DFT results

We ran r²SCAN on Mo and found that its density of states within about 0.4 eV of the Fermi level is 0.623 states/eV per atom, its shear modulus (Hill average) is 123.6 GPa, its Young's modulus (Hill average) is 322.1 GPa, its elastic constant C11 is 487.9 GPa, its elastic constant C12 is 164.0 GPa and its elastic constant C44 is 103.1 GPa. Experiment gives it a shear modulus of 119.49 GPa (298 K), a Young's modulus of 329 GPa (wire), a C11 of 463.7 GPa (bcc, 298 K), a C12 of 173 GPa (bcc) and a C44 of 109.2 GPa (bcc, 298 K).
When PdZrSc2 (P4/mmm) is calculated with GGA-PBEsol, the elastic Debye temperature is 327.9 K.